| Compound | Symmetry | Case | Theory | Remark | Eb of interstitial S to the vacancy (no ZPE, Eb > 0 for attraction) [eV] | Vacancy trap binding energy for the sulfur interstitial (attraction positive, r2SCAN ZPVE included) [eV] |
|---|---|---|---|---|---|---|
| cubic trinickel aluminide | Pm-3m | S at a vacancy trap on the Al sublattice, S in 12-fold Ni coordination | RPBE on rescaled r2SCAN geometries | not checked against measurements; run without spin, though r2SCAN would give the crystal moments | 2.53 | 2.59 |